Computed values

Compound	Space group	Method	Shear modulus [GPa]	Young's modulus [GPa]
tetragonal Rh2Si2Y	#139	r²SCAN	96	242